Formula; Symmetry; Case; Theory; Volume per atom [Å³ per atom]
Na2HfBrI5; I4mm; -; r2SCAN+SOC; 45.6
Hg6MgSe5Te2; R3m; -1.6% biaxial strain in the (0001) plane; PET-OMAD-S+D3(BJ) (machine-learned potential); 28.7